DFT results

AlPt₂MgCa (space group I4̄m2) / GGA-PBEsol / average DOS within approximately ±0.2 eV of the Fermi level 0.404 states/eV per atom
InPd₂Sr (space group P6₃/mmc), -0.5% [112̄0] uniaxial strain / r²SCAN (remark: without LO-TO splitting) / maximum zone-center phonon frequency (no LO-TO splitting) 186 cm-1